Calculated properties

Compound; System; Functional; Remark; Bond dissociation energy at 0 K [eV]
the gas-phase dissociation InCl(PH3) → In(PH3) + Cl; -; B2GP-PLYP-D3(BJ)//ωB97X-D3(BJ); not checked against measurements; 4.48
gas-phase dissociation TiF4(NMe3) → TiF4 + NMe3; -; PBE0-D3(BJ)//ωB97X-D3(BJ); not checked against measurements; 0.90
gas-phase dissociation SeH(NHMe) → SeH + NHMe; -; CCSD(T)//ωB97X-D3(BJ); not checked against measurements; 2.20
vapor-phase elimination of atomic O from SbO2(OH) to give SbO(OH); -; PBE0-D3(BJ)//ωB97X-D3(BJ); not checked against measurements; 2.12
gas-phase dissociation CpH → Cp + H; parent molecule: cyclopentadiene; B2GP-PLYP-D3(BJ)//ωB97X-D3(BJ); not checked against measurements; 3.41
vapor-phase elimination of atomic I from PdI2 to give PdI; -; PBE0-D3(BJ)//ωB97X-D3(BJ); "not checked against measurements; includes a large, rough spin-orbit shift"; 1.62
gas-phase dissociation SnCl4(OMe2) → SnCl3(OMe2) + Cl; -; PBE0-D3(BJ)//ωB97X-D3(BJ); not checked against measurements; 3.36
gas-phase dissociation ScH(OMe)2 → ScH(OMe) + OCH3; -; ωB97M-V//ωB97X-D3(BJ); not checked against measurements; 5.00
gas-phase dissociation InMe(iBu) → In(iBu) + CH3; -; r2SCAN-D4//ωB97X-D3(BJ); not checked against measurements; 1.12
vapor-phase elimination of atomic Cl from AlCl2(NH2) to give AlCl(NH2); -; ωB97M-V//ωB97X-D3(BJ); not checked against measurements; 5.18
the gas-phase dissociation CrCp2 → CrCp + Cp; -; PBE0-D3(BJ)//ωB97X-D3(BJ); not checked against measurements; 3.71
gas-phase dissociation Mo(NtBu)2Br → Mo(NtBu)Br + NtBu; -; ωB97M-V//ωB97X-D3(BJ); not checked against measurements; 4.31
vapor-phase elimination of atomic Cl from CoCl(OH) to give Co(OH); -; CCSD(T)//ωB97X-D3(BJ); not checked against measurements; 4.58
dissociation of gaseous ReO into Re and O atoms; -; CCSD(T)//ωB97X-D3(BJ); "not checked against measurements; some of this molecule's thresholds have a large triples correction; a ground state's spin is unsure; lacks the spin-orbit correction"; 4.88
gas-phase dissociation SiMeCl → SiMe + Cl; -; CCSD(T)//ωB97X-D3(BJ); not checked against measurements; 4.50
vapor-phase elimination of atomic H from SbH2F to give SbHF; -; CCSD(T)//ωB97X-D3(BJ); not checked against measurements; 2.75
gas-phase dissociation dmap → CH2NMe2 + MeCHO; parent molecule: 1-dimethylamino-2-propoxyl radical; CCSD(T)//ωB97X-D3(BJ); not checked against measurements; -0.04
vapor-phase elimination of atomic O from SO2Cl to give SOCl; -; ωB97M-V//ωB97X-D3(BJ); not checked against measurements; 3.57
gas-phase dissociation HfCl2(NMe2) → HfCl(NMe2) + Cl; -; CCSD(T)//ωB97X-D3(BJ); "not checked against measurements; the spin-orbit correction may lower a closed shell slightly too much"; 5.08
gas-phase dissociation GeMe2(SiH3) → GeMe2 + SiH3; -; PBE0-D3(BJ)//ωB97X-D3(BJ); "not checked against measurements; a structure keeps a stray imaginary mode"; 2.01
reaction Ni(OAc)(g) → Ni(g) + OAc(g); -; CCSD(T)//ωB97X-D3(BJ); not checked against measurements; 4.28
gas-phase dissociation ZrCpH2 → ZrH2 + Cp; -; PBE0-D3(BJ)//ωB97X-D3(BJ); not checked against measurements; 4.59
gas-phase dissociation MgCl(OtBu) → MgCl + OtBu; -; r2SCAN-D4//ωB97X-D3(BJ); not checked against measurements; 3.87
the gas-phase dissociation TeBr → Te + Br; -; r2SCAN-D4//ωB97X-D3(BJ); not checked against measurements; 2.34
vapor-phase elimination of atomic Cl from ScCl3(C2H4) to give ScCl2(C2H4); -; r2SCAN-D4//ωB97X-D3(BJ); not checked against measurements; 4.42
gas-phase dissociation InMe(iPr) → In(iPr) + CH3; -; r2SCAN-D4//ωB97X-D3(BJ); not checked against measurements; 1.16
the gas-phase dissociation BaF → Ba + F; -; ωB97M-V//ωB97X-D3(BJ); not checked against measurements; 5.86
the gas-phase dissociation NiCl2(NCMe) → NiCl2 + MeCN; NCMe: acetonitrile; r2SCAN-D4//ωB97X-D3(BJ); not checked against measurements; 0.94
vapor-phase elimination of atomic H from C3H6 to give CH3CCH2; parent molecule: propene; PBE0-D3(BJ)//ωB97X-D3(BJ); not checked against measurements; 4.39
the gas-phase dissociation CH3CHF2 → CH3CHF + F; parent molecule: 1,1-difluoroethane; r2SCAN-D4//ωB97X-D3(BJ); not checked against measurements; 5.00
vapor-phase elimination of atomic I from BI2 to give BI; -; r2SCAN-D4//ωB97X-D3(BJ); not checked against measurements; 2.54
vapor-phase elimination of atomic H from CHCl3 to give CCl3; -; PBE0-D3(BJ)//ωB97X-D3(BJ); not checked against measurements; 3.74